With PBEsol, we obtain for ordered AlSb0.5As0.5 (space group P-4m2) (m/n superlattice, m = 2, n = 2) a shear modulus (Hill average) of 32.85 GPa and a Young's modulus (Hill average) of 83.74 GPa. Calculations on HfZrSn2S6Se2 (space group P3m1) (m/n superlattice, m = 1, n = 1) with SevenNet-l3i5+D3(BJ) (machine-learned potential) yield a shear modulus (Hill average) of 18.32 GPa, a Young's modulus (Hill average) of 46.89 GPa, an elastic constant C11 of 110.7 GPa, an elastic constant C12 of 36.54 GPa, an elastic constant C13 of 13.39 GPa and an elastic constant C33 of 33.70 GPa. Calculations on NiPdGe2 (space group Pmn21) (m/n superlattice, m = 2, n = 2) with MACE-MPA-0 (machine-learned potential) yield a shear modulus (Hill average) of 41.08 GPa and a Young's modulus (Hill average) of 110.2 GPa. With MACE-MPA-0 (machine-learned potential), we obtain for Ru4Ir2CoNi (space group Pmmn) (2 + 2 superlattice) a shear modulus (Hill average) of 178.9 GPa and a Young's modulus (Hill average) of 450.6 GPa.